According to rev-vdW-DF2//r2SCAN+rVV10, monolayer MoS2, after replacing 11.5 S per nm² by O (1.40 nm² cell) has a change in vacuum level on surface modification, aligned to the potential in the slab interior of 1.47 eV. According to rev-vdW-DF2//r2SCAN+rVV10, initially bare AlN(10-10), after adsorbing 8.6 Cl per nm² (0.93 nm² cell) (remark: a rebuilt layer, which a real surface needn't reach) has a change in vacuum level on surface modification, aligned to the potential in the slab interior of 2.09 eV.